Q: What does DFT-r2SCAN give for hexagonal Zr2S in P63/mmc, No. 194 (uniaxially strained by -1.5% along [0001])?
A: The lowest Γ-point phonon frequency excluding acoustic modes (imaginary reported as negative) is 87.30 cm^-1.

Task: estimate the DFT-HSE06 result for cubic W3Ti in Pm-3n, No. 223.
Answer: DOS within ~0.2 eV of EF 0.851 states/eV per atom

Task: estimate the DFT-r2SCAN result for TiNbMoZn in P4mm.
Answer: E_f -0.16 eV atom⁻¹

Q: What does DFT-PBEsol give for RbKHgP in P63mc?
A: The E_f is -0.12 eV atom⁻¹.

Q: What does GLLB-SC give for rhombohedral MgZnSeTe in R3m, No. 160?
A: The calculated band gap Eg is 2.80 eV.

Q: What does MACE-MPA-0 (machine-learned potential) give for monoclinic K2SrCd2S4 in C2/m, No. 12 (remark: without LO-TO splitting)?
A: The highest optical phonon frequency at Γ is 273 cm^-1.

Task: estimate the DFT-HSE06 result for tetragonal Ba2IrZnN in P4/mmm, No. 123 (uniaxially strained by +1% along [110]).
Answer: lowest Γ-point phonon frequency excluding acoustic modes (imaginary reported as negative) 29.19 cm^-1

Task: estimate the vdW-DF3-opt1 result for ZrTiTe4 in C2/m (at 2 GPa).
Answer: calculated band gap Eg 0.00 eV

Q: What does DFT-HSE06 give for BaSnWO6 in P312?
A: The calculated min. direct gap is 4.060 eV, the hole conductivity effective mass (directional harmonic mean) is 1.946 m_0, the modulus of rigidity (Hill average) is 37.12 GPa, the E_VRH is 97.96 GPa, the elastic constant C11 is 205.6 GPa and the elastic constant C12 is 109.0 GPa.

Task: estimate the DSH result for monoclinic K2Li2PtO4 in C2/m, No. 12.
Answer: calculated band gap Eg 4.81 eV

Task: estimate the DFT-r2SCAN result for tetragonal Ag2AlBSe4 in I-4, No. 82.
Answer: hole conductivity effective mass (directional harmonic mean) 0.774 m_0, modulus of rigidity (Hill average) 17.71 GPa, E_VRH 48.89 GPa, elastic constant C11 94.19 GPa, elastic constant C12 57.22 GPa and elastic constant C13 58.67 GPa

Task: estimate the PET-OMAD-S (machine-learned potential) result for rhombohedral RbScSe2 in R-3m, No. 166 (remark: without LO-TO splitting).
Answer: highest optical phonon frequency at Γ 270 cm^-1

Q: What does PET-OMat-S (machine-learned potential) give for rhombohedral NaAsTe2 in R-3m, No. 166?
A: The modulus of rigidity (Hill average) is 15.96 GPa, the E_VRH is 40.80 GPa, the elastic constant C11 is 61.63 GPa, the elastic constant C12 is 18.63 GPa, the elastic constant C13 is 19.89 GPa and the elastic constant C33 is 40.74 GPa.

Q: What does rSCAN give for tetragonal LuMgNO in P4/mmm, No. 123 ((110) biaxial strain, ε = +3%)?
A: The atomic volume is 12.4 Å3/atom.

Q: What does DFT-PBEsol give for cubic Zr6AuAg in Pm-3, No. 200?
A: The DOS within ~0.2 eV of EF is 1.211 states/eV per atom, the modulus of rigidity (Hill average) is 51.14 GPa, the E_VRH is 134.5 GPa, the elastic constant C11 is 221.8 GPa, the elastic constant C12 is 70.29 GPa and the elastic constant C44 is 39.12 GPa.

Q: What does DFT-PBEsol give for rhombohedral Ba2IrCu in R3m, No. 160?
A: The calculated band gap Eg is 0.00 eV.